Simulation summary

1. the reaction RhCl(CO)2* → Rh(CO)2* + Cl* on Rh(111) precovered with 6.0 Cl per nm², 1.01 nm² cell: harmonic transition-state theory on RPBE//rev-vdW-DF2 (remark: any barrier to entering the layer is left out; no saddle, and the path may rise further; may be too fast, as any rise to the separated fragments isn't counted) log10(reaction probability per collision from the gas) at 300 °C, site blocking by the layer ignored -19.7
2. unsupported (110) nanosheet comprising 7 cationic layers of t-Hf$_{0.5}$Zr$_{0.5}$O$_{2}$ (P42/nmc), indexed with a = 3.6 Å, b = 3.6 Å, c = 5.2 Å, alternating Hf/Zr layers, no adsorbates: r2SCAN+rVV10 (remark: not checked against measurements; the film left that phase as it relaxed, and what it became depends on the search) cation interlayer distance d_1,2, counted from the higher-vacuum-level face 2.694 angstrom, cation interlayer distance d_2,3, counted from the higher-vacuum-level face 2.637 angstrom, cation interlayer distance d_3,4, counted from the higher-vacuum-level face 2.662 angstrom, cation interlayer distance d_4,5, counted from the higher-vacuum-level face 2.643 angstrom, cation interlayer distance d_5,6, counted from the higher-vacuum-level face 2.660 angstrom, cation interlayer distance d_6,7, counted from the higher-vacuum-level face 2.653 angstrom
3. van der Waals stack of 5 WS$_{2}$ monolayers arranged as AbA CaC AbA CaC AbA, site order: bottom to top, uppercase = anion: DFT-LDA (remark: not checked against measurements) vdW gap d$_{vdW}$ between layers 1 and 2 from the bottom (atomic plane to atomic plane) 2.938 angstrom, vdW gap d$_{vdW}$ between layers 2 and 3 from the bottom (atomic plane to atomic plane) 2.944 angstrom, vdW gap d$_{vdW}$ between layers 3 and 4 from the bottom (atomic plane to atomic plane) 2.944 angstrom, vdW gap d$_{vdW}$ between layers 4 and 5 from the bottom (atomic plane to atomic plane) 2.938 angstrom
4. bare Mo(110), C atom (bonded to 3 H and Ga, and to Mo of the surface; one of 3 alike) of intact adsorbed GaMe3, coverage 0.89 per nm²: r2SCAN ΔSCF on r2SCAN+rVV10 geometries (remark: its lab check passed, but had no case like this; at best metastable, as a reacted form is lower) E$_{B}$(C 1s) (E$_{F}$ = 0, calibrated to one experimental line) 283.57 eV
5. non-crystalline In–Ga–Zn oxide with [In]:[Ga]:[Zn] = 4:2:3, 24 Zn atoms, sample 6, generated by quenching, no defect introduced: LAK on r2SCAN geometries (remark: such values missed their lab check; a learned potential made the glass) mean absolute C_Q(⁶⁷Zn) (all sites) 23.2 MHz, mean zinc-67 quadrupolar coupling magnitude C_Q for the 18 atoms with 4 oxygen nearest neighbours 23.9 MHz, mean zinc-67 quadrupolar coupling magnitude C_Q for the 6 atoms with 5 oxygen nearest neighbours 21.3 MHz
6. an adlayer of C2H4 on Ir(211), 1.09 nm² cell: r2SCAN+rVV10//rev-vdW-DF2 (remark: a forced packing, past saturation) average binding energy per adsorbate at 7.3 per nm², with negative meaning bound -1.25 eV, average binding energy per adsorbate at 8.2 per nm², with negative meaning bound -0.78 eV
7. amorphous InGaZnO4 of low density (5.53 g/cm³), Zn atom (bonded to 4 O; 3.44 Å from the defect) at an O vacancy (charge +2; the missing O was bonded to 1 In, 1 Ga and 1 Zn; nearest metals Zn at 2.4 Å, In at 2.5 Å, Ga at 2.7 Å, Zn at 3.0 Å and In at 3.2 Å): HSE06 on r2SCAN geometries (remark: such values missed their lab check; a learned potential made the glass) zinc-67 quadrupolar coupling C_Q 8.5 MHz
8. Mo((CH3)3CN)(NH2) adsorbed on Mo/N-terminated β-Mo2N(001): RPBE//rev-vdW-DF2 (remark: the same calculation in rev-vdW-DF2 missed its lab check; the program warned about an electronic state) formation energy ΔE$_{f}$ with respect to solid molybdenum and gaseous CH$_{4}$, NH$_{3}$ and H$_{2}$ 3.28 eV